Simulation summary

NaIO₃ (Pnma, No. 62) was studied in r²SCAN, where its 1D u_rms(Na) at 298 K equals 0.124 angstrom, its 1D u_rms(I) at 298 K equals 0.105 angstrom and its 1D u_rms(O) at 298 K equals 0.129 angstrom.

Within r²SCAN, CuNbO3F (P-1) is found to have a 1D u_rms(Cu) at 298 K of 0.091 angstrom, a 1D u_rms(Nb) at 298 K of 0.067 angstrom, a 1D u_rms(O) at 298 K of 0.095 angstrom and a 1D u_rms(F) at 298 K of 0.103 angstrom.

Within r²SCAN, cubic Y₂O₃ is found to have a 1D u_rms(Y) at 298 K of 0.063 angstrom and a 1D u_rms(O) at 298 K of 0.075 angstrom.

Within r²SCAN, Rb3ZnH5 (I4/mcm) is found to have a 1D u_rms(Rb) at 298 K of 0.171 angstrom, a 1D u_rms(Zn) at 298 K of 0.142 angstrom and a 1D u_rms(H) at 298 K of 0.225 angstrom.

Within r²SCAN, Li₄Be₃(PO₄)₃Br sodalite is found to have a 1D u_rms(Li) at 298 K of 0.115 angstrom, a 1D u_rms(Be) at 298 K of 0.079 angstrom, a 1D u_rms(P) at 298 K of 0.065 angstrom, a 1D u_rms(O) at 298 K of 0.083 angstrom and a 1D u_rms(Br) at 298 K of 0.122 angstrom.

SrMg₃TiN₄ (Cm, No. 8) was studied in r²SCAN, where its 1D u_rms(Sr) at 298 K equals 0.088 angstrom, its 1D u_rms(Mg) at 298 K equals 0.072 angstrom, its 1D u_rms(Ti) at 298 K equals 0.060 angstrom and its 1D u_rms(N) at 298 K equals 0.076 angstrom.

CaHfV₂O₈ (I4̄m2, No. 119) was studied in r²SCAN, where its 1D u_rms(Ca) at 298 K equals 0.074 angstrom, its 1D u_rms(Hf) at 298 K equals 0.066 angstrom, its 1D u_rms(V) at 298 K equals 0.066 angstrom and its 1D u_rms(O) at 298 K equals 0.095 angstrom.

perovskite YVO₃ (Pnma, No. 62) was studied in r2SCAN+U, where its 1D u_rms(Y) at 298 K equals 0.066 angstrom, its 1D u_rms(V) at 298 K equals 0.056 angstrom and its 1D u_rms(O) at 298 K equals 0.072 angstrom.